compound & space group & theory & result & experiment \\
\hline
Ra3ZnTe4 & Pnma & r²SCAN+rVV10 & mass density 6.64 g/cm³; energy above the convex hull of competing phases 78 meV atom⁻¹; atomization energy per atom 3.64 eV per atom & - \\
BiScO4 & P-1 & r²SCAN+rVV10 & mass density 6.99 g/cm³; energy above the convex hull of competing phases 23 meV atom⁻¹; atomization energy per atom 5.23 eV per atom & - \\
Sr16Co7PdMo8O48 & P1 & r²SCAN+U & mass density 5.77 g/cm³; energy above the convex hull of competing phases 30 meV atom⁻¹ & - \\
LuVO4 & Cmcm & r²SCAN & mass density 5.61 g/cm³; energy above the convex hull of competing phases 77 meV atom⁻¹; atomization energy per atom 6.56 eV per atom & LuVO4 (zircon type, I41/amd): density 6.23 g/cm³ \\
YCu2O4 & C2/c & r²SCAN+U & mass density 6.11 g/cm³; energy above the convex hull of competing phases -43 meV atom⁻¹ & - \\
GdIn3Ga8ClF35 & P1 & r²SCAN & mass density 4.64 g/cm³; energy above the convex hull of competing phases 52 meV atom⁻¹; atomization energy per atom 4.29 eV per atom & - \\
HgZrO3 & Pnma & r²SCAN & mass density 8.63 g/cm³; energy above the convex hull of competing phases 114 meV atom⁻¹; atomization energy per atom 5.23 eV per atom & - \\
Y2HfN3 & C2/m & r²SCAN & mass density 8.22 g/cm³; energy above the convex hull of competing phases 2 meV atom⁻¹; atomization energy per atom 6.81 eV per atom; density of states at the Fermi energy 0.17 per eV per atom & - \\
Ba4Mn3Hf(PO4)8 & C2/m & r²SCAN+U & mass density 4.23 g/cm³; energy above the convex hull of competing phases 8 meV atom⁻¹ & - \\
LiSr3Ca2YMg11N12 & Cm & r²SCAN & mass density 3.58 g/cm³; energy above the convex hull of competing phases 20 meV atom⁻¹; atomization energy per atom 4.00 eV per atom & - \\
Pt2ZnAl & P4/mmm & r²SCAN+rVV10 & mass density 14.19 g/cm³; energy above the convex hull of competing phases 17 meV atom⁻¹; atomization energy per atom 5.27 eV per atom; density of states at the Fermi energy 0.22 per eV per atom & - \\
W23Sn3Bi3 & P4/nmm & r²SCAN+rVV10 & mass density 15.83 g/cm³; energy above the convex hull of competing phases 42 meV atom⁻¹; atomization energy per atom 7.24 eV per atom; density of states at the Fermi energy 0.41 per eV per atom & - \\
La6AuTe5 & P-3m1 & r²SCAN+D4 & mass density 6.92 g/cm³; energy above the convex hull of competing phases 27 meV atom⁻¹; density of states at the Fermi energy 0.64 per eV per atom & - \\
Y7Cu16GaO32 & P2 & HSE & mass density 6.17 g/cm³ & - \\
Cu3Cd2Zn2Al3Te8Se2 & P1 & r²SCAN & mass density 5.39 g/cm³; energy above the convex hull of competing phases 29 meV atom⁻¹; atomization energy per atom 3.06 eV per atom & - \\
MnIn14GeTe8Se16 & P1 & r²SCAN+rVV10 & mass density 5.03 g/cm³; energy above the convex hull of competing phases 33 meV atom⁻¹; atomization energy per atom 3.24 eV per atom & - \\
Na3SeS2 & P321 & r²SCAN+rVV10 & mass density 2.56 g/cm³; energy above the convex hull of competing phases 18 meV atom⁻¹; atomization energy per atom 3.03 eV per atom & - \\
Na & P42/mnm & r²SCAN & mass density 1.00 g/cm³; energy above the convex hull of competing phases 12 meV atom⁻¹; atomization energy per atom 1.07 eV per atom; density of states at the Fermi energy 0.47 per eV per atom & Na (Im-3m): density 971 kg/m³ (293 K), cohesive energy 26 kcal/mol (298 K) \\
Mn2Fe3GeSi2 & Cmcm & r²SCAN & mass density 6.85 g/cm³; energy above the convex hull of competing phases 41 meV atom⁻¹; atomization energy per atom 4.44 eV per atom; density of states at the Fermi energy 0.42 per eV per atom & - \\
CoAl7O12 & R-3 & r²SCAN & mass density 4.29 g/cm³; energy above the convex hull of competing phases 13 meV atom⁻¹; atomization energy per atom 6.25 eV per atom & - \\
Mg3Pd2Te & I4/mmm & r²SCAN & mass density 5.44 g/cm³; energy above the convex hull of competing phases 151 meV atom⁻¹; atomization energy per atom 3.28 eV per atom; density of states at the Fermi energy 0.47 per eV per atom & - \\
ordered CaSe0.5S0.5 & Pmmn & r²SCAN & mass density 3.19 g/cm³; energy above the convex hull of competing phases 93 meV atom⁻¹; atomization energy per atom 4.71 eV per atom & - \\
Na2Ca2(SO4)3 & I213 & GGA-PBEsol & mass density 2.72 g/cm³; energy above the convex hull of competing phases 50 meV atom⁻¹ & - \\
ilmenite-type LiAsO3 & - & r²SCAN+rVV10 & mass density 4.61 g/cm³; energy above the convex hull of competing phases -55 meV atom⁻¹; atomization energy per atom 4.42 eV per atom & LiAsO3 (C2/c): density 3.66 g/cm³ (single crystal, pycnometry) \\